First-principles data

Sc₂GeCl₂ [R3̄m, No. 166] / r2SCAN+D4 / volume: 23 Å³/atom
Mg4NiBi [C2/c] / r2SCAN / volume: 22 Å³/atom
Co₂RuGa [Fm3̄m, No. 225] / r2SCAN / volume: 12 Å³/atom
TmNiGe₂ [Cmcm, No. 63] / r2SCAN / volume: 17 Å³/atom